Computed values

1. Co [Fm-3m, cubic], B step edge (close-packed, triangular microfacet) on the (111) face, no reconstruction, monolayer-high, from the (221) vicinal surface with 7.1 Å wide terraces: LDA on rescaled PBEsol geometries (remark: the same calculation in r2SCAN+rVV10 missed its lab check) step formation energy per period 494 meV, step formation energy per length 204.0 meV/Å